DFT results

Si3CSn2 [Imm2], +1.5% biaxial strain in the (100) plane by SCAN => calculated E_g 0.00 eV
rhombohedral AgLi4NBr2 [R-3m, no. 166] by PBE0-1/3 => lowest zone-center optical phonon frequency (negative if imaginary) 51.89 cm-1
Rh2NiZn4 [I4/mmm] by GGA-PBEsol => resistivity ρ at 300 K 6.2 micro-ohm cm
Mg2Zn3S4Te [R3m] by r2SCAN+rVV10+SOC => V/N 22.3 Å³ per atom
tetragonal LaZrBi [P4/nmm, no. 129] by GGA-PBEsol => electronic DOS in a window of about ±0.4 eV centered on the Fermi energy 1.001 states/eV per atom
CuHgInS3 [P1] by r²SCAN => lattice constant a 3.989 Å, unit cell dimension b 5.680 Å, unit-cell edge length c 6.961 Å, mass per unit volume 5.780 g/cm3, ⟨d_NN⟩ 2.369 Å, average distance between S and its 4 nearest neighbours 2.461 Å
tetragonal TiNbWAl [I4/mmm, no. 139] by HSE06 => V/N 16.4 Å³ per atom
tetragonal In2AsBi [I-42d, no. 122] by rev-vdW-DF2 => E_form -0.04 eV/atom
TiMoGe2 [Imm2] by r2SCAN+D3(BJ)-ATM => V/N 15.2 Å³ per atom
Zn2ScPd3 [P4/mmm] by GGA-PBEsol => E_form -0.69 eV/atom
hexagonal VPtGa [P-62m, no. 189] by MACE-MPA-0 (machine-learned potential) => V/N 14.7 Å³ per atom
orthorhombic PtNiGeSi [Pmc2_1, no. 26] by HSE06 => calculated E_g 0.00 eV
PbGe2Si5 [Cm] by GGA-PBEsol => lowest zone-center optical phonon frequency (negative if imaginary) 42.03 cm-1
Er2BiS2 [I4/mmm] by GGA-PBEsol => spin polarization near E_F -71.61 %, largest local spin magnetic moment μ_spin 2.560 μ_B
tetragonal Ga2AlPAs2 [I-4m2, no. 119], 1 GPa by GFN1-xTB (tight binding) => V/N 22.3 Å³ per atom
Sb2Al3P5 [I-4m2], at 3 GPa by HISS => lowest zone-center optical phonon frequency (negative if imaginary) -162.9 cm-1